First-principles data

Cu$_5$SeS$_2$ (space group Cmc2$_1$) was studied in r²SCAN, where its net magnetization equals 0.00 μ_B/atom.
YPd$_2$ (space group Fd$\bar{3}$m) was studied in r²SCAN, where its B$_0$ equals 131 GPa.
Within HSE, K2MgS2 (space group Ibam) is found to have a computed E$_{gap}$ of 3.90 eV.
Within r²SCAN, Ca$_6$Ga$_2$O (space group P2$_1$/c) is found to have a B$_0$ of 30 GPa.
BaNb2O3 (space group I4/mmm) was studied in r²SCAN, where its net magnetization equals 0.00 μ_B/atom.
Within HSE06+D3, Bi$_2$SeS$_2$ (space group R$\bar{3}$m) is found to have a computed minimum direct energy gap of 1.61 eV, a bandgap calculated with spin–orbit coupling (SOC) of 0.76 eV, a density of 6.65 g/cc and an energy above the convex hull of competing phases of 88 meV/atom.
Ce$_2$OsIr$_3$ (space group R$\bar{3}$m) was studied in r²SCAN, where its heat of formation equals -0.66 eV per atom.
Within r²SCAN, La3As2Se (space group Immm) is found to have a shear modulus μ of 42 GPa and an elastic modulus of 106 GPa.
The (11$\bar{2}$6) face of Nb$_3$ReOs (space group R$\bar{3}$m) was studied in r²SCAN, where its work function Φ equals 3.87 eV.
Within GGA-PBEsol, SrY$_3$Si$_4$ (space group Pmmn) is found to have an average surface energy of the equilibrium crystal shape of 0.69 J m-2, a proportion of the equilibrium particle surface occupied by the dominant facet type of 56 %, a Wulff shape flatness of 2.54, a degree of elongation of the equilibrium particle shape of 1.25, a sphericity (Wulff construction) of 0.75 and a formation energy at a particle size of 5 nm of -0.654 eV per atom.
Na$_2$LiCN$_2$ (space group P4/nmm) was studied in HSE, where its computed E$_{gap}$ equals 0.00 eV.
Within r²SCAN, Ru$_6$PdPt$_6$Au$_8$ (space group C2/m) is found to have an atomic volume of 15.6 Å^3/atom.
Within r²SCAN, AcNiC$_2$ (space group P4/nmm) is found to have a B$_0$ of 129 GPa.
Pt$_3$AuSb$_8$ (space group R$\bar{3}$) was studied in r²SCAN, where its mean formation energy of a set of vacancies equals 1.74 eV.
SbI$_3$Br$_2$Cl$_6$ (space group P$\bar{1}$) was studied in rev-vdW-DF2, where its heat of formation equals -0.46 eV per atom.
natisite-type Li$_2$TiSiO$_5$ was studied in HSE, where its computed minimum direct energy gap equals 5.59 eV.